Computed values

Q: What does r2SCAN+U+rVV10 give for orthorhombic CoBrCl (I2_12_12_1)?
A: The volume per atom is 26.6 Å³/atom.